{"formula": "ScPtGe", "sg": "Pnma", "case": "(100) surface", "xc": "r2SCAN+rVV10", "work function φ [eV]": 2.99}
{"formula": "Ba2Pd2Sn", "sg": "Immm, No. 71", "case": "(001)-oriented surface", "xc": "r2SCAN+rVV10", "work function φ [eV]": 1.88}
{"formula": "Sc2RhGa", "sg": "P4/mmm, No. 123", "case": "(102)-oriented surface", "xc": "r2SCAN", "work function φ [eV]": 3.81}
{"formula": "Sn2Te3", "sg": "P4/nmm, No. 129", "case": "(110)-oriented surface", "xc": "r2SCAN+rVV10", "work function φ [eV]": 4.57}
{"formula": "Nb6FeAl", "sg": "Pm-3, No. 200", "case": "(210)-oriented surface", "xc": "r2SCAN", "work function φ [eV]": 4.10}
{"formula": "Zr2CoAl8", "sg": "P4/mmm, No. 123", "case": "(113)-oriented surface, NSP calculation", "xc": "r2SCAN", "work function φ [eV]": 4.54}
{"formula": "Cu2HfGa", "sg": "P63/mmc, No. 194", "case": "(10-10)-oriented surface", "xc": "r2SCAN", "work function φ [eV]": 4.72}
{"formula": "NbW2B4", "sg": "Immm, No. 71", "case": "(015)-oriented surface", "xc": "r2SCAN", "work function φ [eV]": 4.55}
{"formula": "ScPt2Si", "sg": "Cmcm, No. 63", "case": "(112)-oriented surface", "xc": "r2SCAN+rVV10", "work function φ [eV]": 4.65}
{"formula": "PdIrO4", "sg": "P2/m, No. 10", "case": "(10-2)-oriented surface", "xc": "r2SCAN", "work function φ [eV]": 6.22}
{"formula": "SrMg5Sn2", "sg": "Immm, No. 71", "case": "(121)-oriented surface", "xc": "r2SCAN", "work function φ [eV]": 3.73}
{"formula": "Ti3P", "sg": "P42/n, No. 86", "case": "(110)-oriented surface", "xc": "r2SCAN", "work function φ [eV]": 3.24}
{"formula": "Hf2SnP", "sg": "P63/mmc, No. 194", "case": "(10-12)-oriented surface", "xc": "r2SCAN", "work function φ [eV]": 3.71}
{"formula": "Hf2TaB6", "sg": "P6/mmm, No. 191", "case": "(10-10)-oriented surface", "xc": "r2SCAN", "work function φ [eV]": 4.54}
{"formula": "Ag5Au3", "sg": "Cmmm, No. 65", "case": "(110)-oriented surface", "xc": "r2SCAN", "work function φ [eV]": 4.53}
{"formula": "Hf2Ta2Al3", "sg": "P6/mmm", "case": "(10-13) surface", "xc": "r2SCAN", "work function φ [eV]": 4.09}